According to r2SCAN+rVV10, the etch step (*O)3SiF + CF4(g) → (*O)2SiF2 + *OCF3 (CF4 breaking the Si-O back bond) on α-cristobalite SiO2(101) with 4.9 F per nm² (1.63 nm² cell) has a Si-F distance at the transition state (a bond that the reaction forms) of 1.74 Å, a O-C distance at the transition state (a bond that the reaction forms) of 2.35 Å, a scissile F–C bond length in the transition structure of 2.19 Å, a scissile Si–O bond length in the transition structure of 1.70 Å and a lower limit for the imaginary reaction-coordinate frequency of the activated complex of 231 cm^-1.